Computed values

LAK gives N substituting for O (4-fold site) in RhAlO3 (P63/mmc) (16.7% N) a net spin moment of the cell of 0.959 μB and a largest spin moment on one atom of 0.564 μB.
LDA predicts that N replacing O (site 2 of 3) in magnesium metasilicate (MgSiO3) (No. 12) (site fraction 1/18) has a net spin moment of the cell of 1 μB and a largest spin moment on one atom of 0.504 μB.
LDA gives a neutral Sb vacancy (next to 2 Cd, 6 Na and 1 Sr) in Na2SrCdSb2 (Pmc21) (24-atom cell) (remark: doubtful) a net spin moment of the cell of 0.265 μB and a largest spin moment on one atom of 0.047 μB.
PBEsol gives O replacing N (next to 3 In and 3 Sc) in yttrium scandium indium nitride YScInN3 (No. 164) (site fraction 1/18) (remark: doubtful) a net spin moment of the cell of 0.234 μB and a largest spin moment on one atom of 0.023 μB.
r2SCAN gives a neutral native Ti interstitial in zirconium titanium oxide ZrTi3O8 (No. 6) (24 atoms per supercell) a net spin moment of the cell of 2 μB.
AM05 gives a neutral Mg vacancy (site 2 of 4) in Mg4STe3 (P3m1) (32-atom cell) (remark: doubtful: the moment doesn't fit the electron count, so bands are partly filled on this k-mesh) a net spin moment of the cell of 0.638 μB and a largest spin moment on one atom of 0.206 μB.
PBE+D3(BJ) gives a neutral H interstitial defect in NiBrI (No. 160) (24 atoms per supercell) a net spin moment of the cell of 0.996 μB and a largest spin moment on one atom of 1.259 μB.
PBE predicts that As substituting for Te (site 2 of 2) in CsRbIn2Te4 (C2) (1 in 16) has a net spin moment of the cell of 1 μB and a largest spin moment on one atom of 0.747 μB.
r2SCAN gives Sb replacing Te in Mg2SeTe (No. 31) (site fraction 1/8) a net spin moment of the cell of 0.998 μB and a largest spin moment on one atom of 0.274 μB.
PBE gives a neutral Mn monovacancy in manganese(II) selenide (MnSe) (No. 166) (28 atoms per supercell) (remark: doubtful: the moment doesn't fit the electron count, so bands are partly filled on this k-mesh) a net spin moment of the cell of 3.843 μB and a largest spin moment on one atom of 4.035 μB.
PBEsol predicts that K replacing Sr in rock-salt strontia (site fraction 1/16) has a net spin moment of the cell of 0.934 μB and a largest spin moment on one atom of 0.084 μB.
PBE predicts that a neutral Ba vacancy in Ba2NaOsO6 (Fm-3m) (30-atom cell) has a net spin moment of the cell of 0.000 μB and a largest spin moment on one atom of 0.000 μB.
WC gives Ru replacing Nb in manganese niobium oxide MnNbO4 (No. 65) (site fraction 1/6) (remark: doubtful) a net spin moment of the cell of 0.065 μB and a largest spin moment on one atom of 3.140 μB.
vdW-DF-cx predicts that Ga replacing Sn (site 1 of 2) in magnesium cadmium tin oxide MgCdSn2O6 (No. 146) (site fraction 1/8) has a net spin moment of the cell of 0.981 μB and a largest spin moment on one atom of 0.105 μB.
r2SCAN+D3(BJ)-ATM predicts that a neutral Zn monovacancy (site 2 of 4) in magnesium zinc sulfide MgZn2S3 (No. 8) (36 atoms per supercell) has a net spin moment of the cell of 2 μB and a largest spin moment on one atom of 0.299 μB.
PBEsol gives a neutral N vacancy (site 2 of 8) in Zn4Si3GeN8 (P1) (32-atom cell) a net spin moment of the cell of 0.999 μB and a largest spin moment on one atom of 0.151 μB.
rSCAN gives a neutral native Na interstitial in Suzuki-type Na6CdCl8 (30 atoms per supercell) (remark: doubtful) a net spin moment of the cell of 0.000 μB and a largest spin moment on one atom of 0.000 μB.
RPBE gives a neutral Si-on-N antisite in willemite-II silicon nitride (28 atoms per supercell) a net spin moment of the cell of 1 μB and a largest spin moment on one atom of 0.405 μB.
r2SCAN predicts that Bi replacing Se (site 2 of 2) in Cd5S3Se2 (No. 8) (doped with 16.7% bismuth) (remark: doubtful) has a net spin moment of the cell of 1 μB.
r2SCAN+D3(BJ) predicts that P substituting for S (site 3 of 3) in Ga8Se5S3 (P3m1) (1 in 9) (remark: doubtful) has a net spin moment of the cell of 0.125 μB and a largest spin moment on one atom of 0.034 μB.
PBE predicts that a neutral C monovacancy (next to 1 Si and 3 Ti) in TiSiC2 (No. 186) (32 atoms per supercell) (remark: doubtful: the moment doesn't fit the electron count, so bands are partly filled on this k-mesh) has a net spin moment of the cell of 1.123 μB and a largest spin moment on one atom of 0.228 μB.
LDA predicts that N substituting for O in alpha-quartz SiO2 (P3221) (16.7% N) has a net spin moment of the cell of 1 μB and a largest spin moment on one atom of 0.283 μB.
r2SCAN predicts that a neutral Sb-on-Ni antisite in half-Heusler LuNiSb (No. 216) (24 atoms per supercell) (remark: doubtful) has a net spin moment of the cell of 0.318 μB and a largest spin moment on one atom of 0.028 μB.
PBE gives Pb replacing Sb in a sheet of BiSbTe3 (in-plane strain εxx = εyy = +3%, 25% Pb) (remark: doubtful: the moment doesn't fit the electron count, so bands are partly filled on this k-mesh) a net spin moment of the cell of 0.777 μB and a largest spin moment on one atom of 0.076 μB.
r2SCAN gives Pb replacing Sc (site 2 of 2) in scandium sesquisulfide (Sc2S3) (No. 70) (site fraction 1/16) (remark: doubtful) a net spin moment of the cell of 0.326 μB and a largest spin moment on one atom of 0.051 μB.
PBE predicts that B replacing C (site 3 of 4) in 8H-silicon carbide (doped with 12.5% boron) (remark: doubtful) has a net spin moment of the cell of 0.111 μB and a largest spin moment on one atom of 0.022 μB.
PBE+D3(BJ) gives Ta replacing Ti in titanium tin sulfide TiSnS4 (No. 156) (site fraction 1/4) (remark: doubtful) a net spin moment of the cell of 0.106 μB and a largest spin moment on one atom of 0.020 μB.
r2SCAN+D3(BJ) gives a neutral Se-on-Ga antisite (site 2 of 2) in γ-GaSe (R3m) (28-atom cell) a net spin moment of the cell of 1.074 μB and a largest spin moment on one atom of 0.207 μB.
rev-vdW-DF2 predicts that a neutral Ga vacancy in NiGa2S4 (C2/m) (28-atom cell) (remark: doubtful) has a net spin moment of the cell of 0.998 μB and a largest spin moment on one atom of 0.984 μB.
PBE gives a neutral P vacancy (site 2 of 2) in In2Ga2P3As (Cmm2) (32-atom cell) (remark: doubtful: the moment doesn't fit the electron count, so bands are partly filled on this k-mesh) a net spin moment of the cell of 0.852 μB and a largest spin moment on one atom of 0.051 μB.
PBE+D3(BJ) gives a neutral Sb monovacancy (5-fold site) in antimony sulfide (Sb2S3) (No. 12) (30 atoms per supercell) (remark: doubtful) a net spin moment of the cell of 0.335 μB and a largest spin moment on one atom of 0.027 μB.
PBEsol+D3(BJ) predicts that Ga replacing Si in PbSi2C3 (No. 44) (site fraction 1/10) (remark: doubtful) has a net spin moment of the cell of 0.000 μB and a largest spin moment on one atom of 0.000 μB.